{"formula": "WAsBr", "case": "atomically thin sheet", "xc": "HSE06@PBE", "remark": "doubtful", "E_vac − E_VBM [eV]": 6.09}
{"formula": "GeSb2Te4", "case": "sheet, -0.75% biaxial strain in its plane", "xc": "PBEsol", "remark": "doubtful", "E_vac − E_VBM [eV]": 4.50}
{"formula": "MoTe₂", "case": "atomically thin sheet, isotropic in-plane strain of +2.4%", "xc": "r2SCAN", "E_vac − E_VBM [eV]": 5.20}
{"formula": "SnBiSbTe₄", "case": "atomically thin sheet, isotropic in-plane strain of -1.5%", "xc": "PBE", "E_vac − E_VBM [eV]": 4.90}
{"formula": "MoSe₂", "case": "atomically thin sheet, isotropic in-plane strain of +1%", "xc": "HSE06@PBE", "E_vac − E_VBM [eV]": 5.45}
{"formula": "Hg₂WO₄", "case": "atomically thin sheet", "xc": "r2SCAN", "E_vac − E_VBM [eV]": 6.58}
{"formula": "CdF₂", "case": "atomically thin sheet, +0.8% uniaxial strain along the shortest lattice vector", "xc": "PBE", "E_vac − E_VBM [eV]": 8.75}
{"formula": "GaTe", "case": "atomically thin sheet", "xc": "PBE", "E_vac − E_VBM [eV]": 5.30}
{"formula": "TlGaS₂", "case": "atomically thin sheet, with the lattice vectors of TlGaSe₂", "xc": "PBEsol+D3(BJ)", "remark": "doubtful", "E_vac − E_VBM [eV]": 5.95}
{"formula": "GaS", "case": "atomically thin sheet", "xc": "PBEsol", "E_vac − E_VBM [eV]": 5.99}
{"formula": "ordered PbS₀.₅Se₀.₅", "case": "atomically thin sheet", "xc": "PBE", "remark": "doubtful", "E_vac − E_VBM [eV]": 4.24}
{"formula": "Mo₃S₅Te", "case": "atomically thin sheet", "xc": "HSE06@PBE", "remark": "doubtful", "E_vac − E_VBM [eV]": 5.34}
{"formula": "SnSSe", "case": "atomically thin sheet, uniaxial strain εyy = -0.75%, y in-plane and ⊥ shortest lattice vector", "xc": "PBE", "remark": "doubtful", "E_vac − E_VBM [eV]": 6.35}
{"formula": "Al₄TeSeS₂", "case": "atomically thin sheet", "xc": "r2SCAN", "remark": "doubtful", "E_vac − E_VBM [eV]": 5.59}
{"formula": "ScSbSe3", "case": "sheet", "xc": "PBE", "remark": "doubtful", "E_vac − E_VBM [eV]": 6.27}
{"formula": "GeSSe", "case": "sheet", "xc": "PBE", "remark": "doubtful", "E_vac − E_VBM [eV]": 5.80}
{"formula": "Sb2Te3", "case": "sheet", "xc": "PBE", "E_vac − E_VBM [eV]": 5.02}
{"formula": "MnP₂GeS₆", "case": "atomically thin sheet, with the lattice vectors of MnP₂GeSe₆", "xc": "PBE", "E_vac − E_VBM [eV]": 5.81}
{"formula": "ZrSe₂", "case": "atomically thin sheet, with the lattice vectors of SnSe₂", "xc": "PBE", "E_vac − E_VBM [eV]": 5.92}
{"formula": "MgI₂", "case": "atomically thin sheet, uniaxial strain εyy = -1.6%, y in-plane and ⊥ shortest lattice vector", "xc": "HSE06@PBE", "E_vac − E_VBM [eV]": 6.84}
{"formula": "ordered Hf₀.₅Zr₀.₅Se₃", "case": "atomically thin sheet, isotropic in-plane strain of +2%", "xc": "PBE", "remark": "doubtful", "E_vac − E_VBM [eV]": 5.27}
{"formula": "Bi₃In₂GaSe₆Te₃", "case": "atomically thin sheet", "xc": "r2SCAN+D3(BJ)", "remark": "doubtful", "E_vac − E_VBM [eV]": 5.17}
{"formula": "Zn₂NBr", "case": "atomically thin sheet, isotropic in-plane strain of +2%", "xc": "r2SCAN+D3(BJ)", "remark": "doubtful", "E_vac − E_VBM [eV]": 4.57}
{"formula": "ordered MoSe₁.₇₅S₀.₂₅", "case": "atomically thin sheet, isotropic in-plane strain of +2%", "xc": "PBEsol", "remark": "doubtful", "E_vac − E_VBM [eV]": 5.44}